| formula | symmetry | system | method | result | experiment |
|---|---|---|---|---|---|
| tetragonal B2AsP | I-42d | - | r2SCAN meta-GGA | lattice contribution to the thermal conductivity at 300 K, maximized over direction (Boltzmann equation, r2SCAN functional) 263.27 W/m·K | - |
| tetragonal BeGeB2N4 | I-42m | temperature: 300 | r2SCAN meta-GGA | lattice contribution to the thermal conductivity at 300 K, maximized over direction (Boltzmann equation, r2SCAN functional) 123.42 W/m·K; isotopically pure average lattice thermal conductivity at 300 K (r2SCAN, BTE) 134.43 W/m·K; 4ph scattering rate Γ_4ph normalised by the total rate for heat-carrying modes at 300 K (BTE with r2SCAN force constants) 1.1 %; r2SCAN BTE mean free path Λ50 at 50% thermal conductivity accumulation at 300 K 380.7 nm; κ_lat along the a axis at 300 K from the phonon Boltzmann equation in r2SCAN 112.35 W/m·K; lattice thermal conductivity along the b axis at 300 K (BTE, r2SCAN) 112.35 W/m·K | - |
| monoclinic Cs3AsTe3 | P21/c | - | r²SCAN+rVV10 | lattice contribution to the thermal conductivity at 300 K, maximized over direction (Boltzmann equation, r2SCAN functional) 0.27 W/m·K | - |
| chalcopyrite magnesium germanium phosphide | - | temperature: 300 | r2SCAN meta-GGA | lattice contribution to the thermal conductivity at 300 K, maximized over direction (Boltzmann equation, r2SCAN functional) 25.80 W/m·K; isotopically pure average lattice thermal conductivity at 300 K (r2SCAN, BTE) 24.96 W/m·K; 4ph scattering rate Γ_4ph normalised by the total rate for heat-carrying modes at 300 K (BTE with r2SCAN force constants) 6.4 %; r2SCAN BTE mean free path Λ50 at 50% thermal conductivity accumulation at 300 K 195.7 nm; κ_lat along the a axis at 300 K from the phonon Boltzmann equation in r2SCAN 22.54 W/m·K; lattice thermal conductivity along the b axis at 300 K (BTE, r2SCAN) 22.54 W/m·K | - |
| rock-salt MgS | Fm-3m | temperature: 300 | r²SCAN+rVV10 | lattice contribution to the thermal conductivity at 300 K, maximized over direction (Boltzmann equation, r2SCAN functional) 19.05 W/m·K; isotopically pure average lattice thermal conductivity at 300 K (r2SCAN, BTE) 20.17 W/m·K; 4ph scattering rate Γ_4ph normalised by the total rate for heat-carrying modes at 300 K (BTE with r2SCAN force constants) 20.3 %; r2SCAN BTE mean free path Λ50 at 50% thermal conductivity accumulation at 300 K 20.4 nm; κ_lat along the a axis at 300 K from the phonon Boltzmann equation in r2SCAN 19.05 W/m·K; lattice thermal conductivity along the b axis at 300 K (BTE, r2SCAN) 19.05 W/m·K | - |
| AlN (aluminum nitride) | - | - | r2SCAN meta-GGA | lattice contribution to the thermal conductivity at 300 K, maximized over direction (Boltzmann equation, r2SCAN functional) 349.49 W/m·K | - |
| triclinic Mg2Zr5O12 | P-1 | temperature: 300 | r2SCAN meta-GGA | lattice contribution to the thermal conductivity at 300 K, maximized over direction (Boltzmann equation, r2SCAN functional) 5.03 W/m·K; isotopically pure average lattice thermal conductivity at 300 K (r2SCAN, BTE) 4.20 W/m·K; 4ph scattering rate Γ_4ph normalised by the total rate for heat-carrying modes at 300 K (BTE with r2SCAN force constants) 9.6 %; r2SCAN BTE mean free path Λ50 at 50% thermal conductivity accumulation at 300 K 32.8 nm; κ_lat along the a axis at 300 K from the phonon Boltzmann equation in r2SCAN 4.06 W/m·K; lattice thermal conductivity along the b axis at 300 K (BTE, r2SCAN) 4.96 W/m·K | - |
| Si (silicon) | - | - | r2SCAN meta-GGA | lattice contribution to the thermal conductivity at 300 K, maximized over direction (Boltzmann equation, r2SCAN functional) 159.71 W/m·K | - |
| RbTlCdSe3 | C2 | - | r²SCAN+rVV10 | lattice contribution to the thermal conductivity at 300 K, maximized over direction (Boltzmann equation, r2SCAN functional) 0.41 W/m·K | - |
| MgO | Fm-3m | temperature: 300 | r²SCAN+rVV10 | lattice contribution to the thermal conductivity at 300 K, maximized over direction (Boltzmann equation, r2SCAN functional) 62.66 W/m·K; isotopically pure average lattice thermal conductivity at 300 K (r2SCAN, BTE) 72.33 W/m·K; 4ph scattering rate Γ_4ph normalised by the total rate for heat-carrying modes at 300 K (BTE with r2SCAN force constants) 10.0 %; r2SCAN BTE mean free path Λ50 at 50% thermal conductivity accumulation at 300 K 44.8 nm; κ_lat along the a axis at 300 K from the phonon Boltzmann equation in r2SCAN 62.66 W/m·K; lattice thermal conductivity along the b axis at 300 K (BTE, r2SCAN) 62.66 W/m·K | thermal conductivity 38 W/(m K) (polycrystal, 311 K, spectroscopically pure) |
| monoclinic Mg2CdCl6 | C2/m | temperature: 300 | r²SCAN+rVV10 | lattice contribution to the thermal conductivity at 300 K, maximized over direction (Boltzmann equation, r2SCAN functional) 3.61 W/m·K; isotopically pure average lattice thermal conductivity at 300 K (r2SCAN, BTE) 2.62 W/m·K; 4ph scattering rate Γ_4ph normalised by the total rate for heat-carrying modes at 300 K (BTE with r2SCAN force constants) 7.7 %; r2SCAN BTE mean free path Λ50 at 50% thermal conductivity accumulation at 300 K 29.0 nm; κ_lat along the a axis at 300 K from the phonon Boltzmann equation in r2SCAN 3.61 W/m·K; lattice thermal conductivity along the b axis at 300 K (BTE, r2SCAN) 3.38 W/m·K | - |
| BiO2 | C2/c | - | r2SCAN meta-GGA | lattice contribution to the thermal conductivity at 300 K, maximized over direction (Boltzmann equation, r2SCAN functional) 6.29 W/m·K | - |
| RuSiSe | Pmn21 | temperature: 300, grain: 20 | r²SCAN+rVV10 | lattice contribution to the thermal conductivity at 300 K, maximized over direction (Boltzmann equation, r2SCAN functional) 27.87 W/m·K; isotopically pure average lattice thermal conductivity at 300 K (r2SCAN, BTE) 28.72 W/m·K; 4ph scattering rate Γ_4ph normalised by the total rate for heat-carrying modes at 300 K (BTE with r2SCAN force constants) 2.3 %; r2SCAN BTE mean free path Λ50 at 50% thermal conductivity accumulation at 300 K 66.3 nm; κ_lat along the a axis at 300 K from the phonon Boltzmann equation in r2SCAN 27.87 W/m·K; lattice thermal conductivity along the b axis at 300 K (BTE, r2SCAN) 23.98 W/m·K | - |
| hexagonal WMoTe4 | P-6m2 | temperature: 300 | r²SCAN+rVV10 | lattice contribution to the thermal conductivity at 300 K, maximized over direction (Boltzmann equation, r2SCAN functional) 25.55 W/m·K; isotopically pure average lattice thermal conductivity at 300 K (r2SCAN, BTE) 18.49 W/m·K; 4ph scattering rate Γ_4ph normalised by the total rate for heat-carrying modes at 300 K (BTE with r2SCAN force constants) 3.2 %; r2SCAN BTE mean free path Λ50 at 50% thermal conductivity accumulation at 300 K 115.3 nm; κ_lat along the a axis at 300 K from the phonon Boltzmann equation in r2SCAN 25.55 W/m·K; lattice thermal conductivity along the b axis at 300 K (BTE, r2SCAN) 25.55 W/m·K | - |
| tetragonal CuZnAuSiTe4 | I-4 | - | r²SCAN+rVV10 | lattice contribution to the thermal conductivity at 300 K, maximized over direction (Boltzmann equation, r2SCAN functional) 1.68 W/m·K | - |
| Ac2S3 | R-3c | temperature: 300 | r2SCAN meta-GGA | lattice contribution to the thermal conductivity at 300 K, maximized over direction (Boltzmann equation, r2SCAN functional) 3.55 W/m·K; isotopically pure average lattice thermal conductivity at 300 K (r2SCAN, BTE) 3.41 W/m·K; 4ph scattering rate Γ_4ph normalised by the total rate for heat-carrying modes at 300 K (BTE with r2SCAN force constants) 6.0 %; r2SCAN BTE mean free path Λ50 at 50% thermal conductivity accumulation at 300 K 84.4 nm; κ_lat along the a axis at 300 K from the phonon Boltzmann equation in r2SCAN 3.55 W/m·K; lattice thermal conductivity along the b axis at 300 K (BTE, r2SCAN) 3.55 W/m·K | - |
| tetragonal CuAl3Sb2Te2 | P-4m2 | temperature: 300 | r2SCAN meta-GGA | lattice contribution to the thermal conductivity at 300 K, maximized over direction (Boltzmann equation, r2SCAN functional) 17.11 W/m·K; isotopically pure average lattice thermal conductivity at 300 K (r2SCAN, BTE) 15.34 W/m·K; 4ph scattering rate Γ_4ph normalised by the total rate for heat-carrying modes at 300 K (BTE with r2SCAN force constants) 17.3 %; r2SCAN BTE mean free path Λ50 at 50% thermal conductivity accumulation at 300 K 127.9 nm; κ_lat along the a axis at 300 K from the phonon Boltzmann equation in r2SCAN 17.11 W/m·K; lattice thermal conductivity along the b axis at 300 K (BTE, r2SCAN) 17.11 W/m·K | - |
| trigonal CsNa2Sn3Sb3 | P3m1 | temperature: 300 | r²SCAN+rVV10 | lattice contribution to the thermal conductivity at 300 K, maximized over direction (Boltzmann equation, r2SCAN functional) 1.21 W/m·K; isotopically pure average lattice thermal conductivity at 300 K (r2SCAN, BTE) 1.00 W/m·K; 4ph scattering rate Γ_4ph normalised by the total rate for heat-carrying modes at 300 K (BTE with r2SCAN force constants) 14.5 %; r2SCAN BTE mean free path Λ50 at 50% thermal conductivity accumulation at 300 K 13.0 nm; κ_lat along the a axis at 300 K from the phonon Boltzmann equation in r2SCAN 1.21 W/m·K; lattice thermal conductivity along the b axis at 300 K (BTE, r2SCAN) 1.21 W/m·K | - |
| tetragonal HgZnSe2 | I-42d | temperature: 300 | r²SCAN+rVV10 | lattice contribution to the thermal conductivity at 300 K, maximized over direction (Boltzmann equation, r2SCAN functional) 0.93 W/m·K; isotopically pure average lattice thermal conductivity at 300 K (r2SCAN, BTE) 0.88 W/m·K; 4ph scattering rate Γ_4ph normalised by the total rate for heat-carrying modes at 300 K (BTE with r2SCAN force constants) 35.1 %; r2SCAN BTE mean free path Λ50 at 50% thermal conductivity accumulation at 300 K 11.8 nm; κ_lat along the a axis at 300 K from the phonon Boltzmann equation in r2SCAN 0.84 W/m·K; lattice thermal conductivity along the b axis at 300 K (BTE, r2SCAN) 0.84 W/m·K | - |
| orthorhombic Ba3SiTe5 | Pnma | temperature: 300 | r²SCAN+rVV10 | lattice contribution to the thermal conductivity at 300 K, maximized over direction (Boltzmann equation, r2SCAN functional) 0.40 W/m·K; isotopically pure average lattice thermal conductivity at 300 K (r2SCAN, BTE) 0.39 W/m·K; 4ph scattering rate Γ_4ph normalised by the total rate for heat-carrying modes at 300 K (BTE with r2SCAN force constants) 14.6 %; r2SCAN BTE mean free path Λ50 at 50% thermal conductivity accumulation at 300 K 9.9 nm; κ_lat along the a axis at 300 K from the phonon Boltzmann equation in r2SCAN 0.37 W/m·K; lattice thermal conductivity along the b axis at 300 K (BTE, r2SCAN) 0.39 W/m·K | - |
| monoclinic Be2AlF7 | C2 | temperature: 300, grain: 20 | r2SCAN meta-GGA | lattice contribution to the thermal conductivity at 300 K, maximized over direction (Boltzmann equation, r2SCAN functional) 10.77 W/m·K; isotopically pure average lattice thermal conductivity at 300 K (r2SCAN, BTE) 8.47 W/m·K; 4ph scattering rate Γ_4ph normalised by the total rate for heat-carrying modes at 300 K (BTE with r2SCAN force constants) 14.3 %; r2SCAN BTE mean free path Λ50 at 50% thermal conductivity accumulation at 300 K 27.6 nm; κ_lat along the a axis at 300 K from the phonon Boltzmann equation in r2SCAN 8.44 W/m·K; lattice thermal conductivity along the b axis at 300 K (BTE, r2SCAN) 6.81 W/m·K | - |
| tetragonal Be2SnGeP4 | I-42m | - | r2SCAN meta-GGA | lattice contribution to the thermal conductivity at 300 K, maximized over direction (Boltzmann equation, r2SCAN functional) 48.21 W/m·K; relative increase in r²SCAN κ_lat at T = 300 K on removing phonon-isotope scattering 17.3 % | - |
| half-Heusler ZrPdPb | - | temperature: 300 | r2SCAN meta-GGA | lattice contribution to the thermal conductivity at 300 K, maximized over direction (Boltzmann equation, r2SCAN functional) 10.04 W/m·K; isotopically pure average lattice thermal conductivity at 300 K (r2SCAN, BTE) 10.23 W/m·K; 4ph scattering rate Γ_4ph normalised by the total rate for heat-carrying modes at 300 K (BTE with r2SCAN force constants) 4.0 %; r2SCAN BTE mean free path Λ50 at 50% thermal conductivity accumulation at 300 K 104.4 nm; κ_lat along the a axis at 300 K from the phonon Boltzmann equation in r2SCAN 10.04 W/m·K; lattice thermal conductivity along the b axis at 300 K (BTE, r2SCAN) 10.04 W/m·K | - |
| orthorhombic Tl2SiTe3 | Pnma | temperature: 300 | r²SCAN+rVV10 | lattice contribution to the thermal conductivity at 300 K, maximized over direction (Boltzmann equation, r2SCAN functional) 0.87 W/m·K; isotopically pure average lattice thermal conductivity at 300 K (r2SCAN, BTE) 0.45 W/m·K; 4ph scattering rate Γ_4ph normalised by the total rate for heat-carrying modes at 300 K (BTE with r2SCAN force constants) 13.0 %; r2SCAN BTE mean free path Λ50 at 50% thermal conductivity accumulation at 300 K 2.6 nm; κ_lat along the a axis at 300 K from the phonon Boltzmann equation in r2SCAN 0.27 W/m·K; lattice thermal conductivity along the b axis at 300 K (BTE, r2SCAN) 0.87 W/m·K | - |
| tetragonal MgAl2SiN4 | I-42m | temperature: 300, grain: 20 | r2SCAN meta-GGA | lattice contribution to the thermal conductivity at 300 K, maximized over direction (Boltzmann equation, r2SCAN functional) 125.85 W/m·K; isotopically pure average lattice thermal conductivity at 300 K (r2SCAN, BTE) 131.70 W/m·K; 4ph scattering rate Γ_4ph normalised by the total rate for heat-carrying modes at 300 K (BTE with r2SCAN force constants) 1.8 %; r2SCAN BTE mean free path Λ50 at 50% thermal conductivity accumulation at 300 K 169.9 nm; κ_lat along the a axis at 300 K from the phonon Boltzmann equation in r2SCAN 125.85 W/m·K; lattice thermal conductivity along the b axis at 300 K (BTE, r2SCAN) 125.85 W/m·K | - |
| wurtzite CdSe | P63mc | temperature: 300 | r²SCAN+rVV10 | lattice contribution to the thermal conductivity at 300 K, maximized over direction (Boltzmann equation, r2SCAN functional) 5.58 W/m·K; isotopically pure average lattice thermal conductivity at 300 K (r2SCAN, BTE) 5.34 W/m·K; r2SCAN+rVV10 four-phonon scattering fraction for heat-carrying modes at 300 K 45 %; r2SCAN BTE mean free path Λ50 at 50% thermal conductivity accumulation at 300 K 69.2 nm; κ_lat along the a axis at 300 K from the phonon Boltzmann equation in r2SCAN 5.08 W/m·K; lattice thermal conductivity along the b axis at 300 K (BTE, r2SCAN) 5.08 W/m·K | thermal conductivity 6.2 W/(m K) (hexagonal, point group 6mm, single crystal, in the basal plane, 293 K) |
| rhombohedral Sr3ScRhO6 | R-3c | - | r2SCAN meta-GGA | lattice contribution to the thermal conductivity at 300 K, maximized over direction (Boltzmann equation, r2SCAN functional) 10.02 W/m·K | - |
| orthorhombic CsGaP2 | Cmme | - | r2SCAN meta-GGA | lattice contribution to the thermal conductivity at 300 K, maximized over direction (Boltzmann equation, r2SCAN functional) 2.41 W/m·K | - |
| breyite (calcium metasilicate) | - | - | r2SCAN meta-GGA | lattice contribution to the thermal conductivity at 300 K, maximized over direction (Boltzmann equation, r2SCAN functional) 3.69 W/m·K | - |
| monoclinic ZnIn2GeN4 | Pc | temperature: 300, grain: 20 | r²SCAN+rVV10 | lattice contribution to the thermal conductivity at 300 K, maximized over direction (Boltzmann equation, r2SCAN functional) 40.92 W/m·K; isotopically pure average lattice thermal conductivity at 300 K (r2SCAN, BTE) 38.02 W/m·K; 4ph scattering rate Γ_4ph normalised by the total rate for heat-carrying modes at 300 K (BTE with r2SCAN force constants) 4.0 %; r2SCAN BTE mean free path Λ50 at 50% thermal conductivity accumulation at 300 K 298.7 nm; κ_lat along the a axis at 300 K from the phonon Boltzmann equation in r2SCAN 36.59 W/m·K; lattice thermal conductivity along the b axis at 300 K (BTE, r2SCAN) 32.05 W/m·K | - |
| tetragonal InGaAl2Sb4 | I-4 | temperature: 300 | r²SCAN+rVV10 | lattice contribution to the thermal conductivity at 300 K, maximized over direction (Boltzmann equation, r2SCAN functional) 19.64 W/m·K; isotopically pure average lattice thermal conductivity at 300 K (r2SCAN, BTE) 19.00 W/m·K; 4ph scattering rate Γ_4ph normalised by the total rate for heat-carrying modes at 300 K (BTE with r2SCAN force constants) 14.2 %; r2SCAN BTE mean free path Λ50 at 50% thermal conductivity accumulation at 300 K 599.6 nm; κ_lat along the a axis at 300 K from the phonon Boltzmann equation in r2SCAN 19.64 W/m·K; lattice thermal conductivity along the b axis at 300 K (BTE, r2SCAN) 19.64 W/m·K | - |
| La2CdPdO6 | P21/c | - | r2SCAN meta-GGA | lattice contribution to the thermal conductivity at 300 K, maximized over direction (Boltzmann equation, r2SCAN functional) 3.15 W/m·K | - |